Calculated properties

- YNb3(PO4)6 in R3: hybrid DFT (HSE06) calculated band gap 4.60 eV